| crystal | symmetry | theory | volume [Å³ per atom] |
|---|---|---|---|
| Ru2NiAl3 | #65 | OFR2 | 13 |
| SrAlInSnO6 | R3 | HSE | 12 |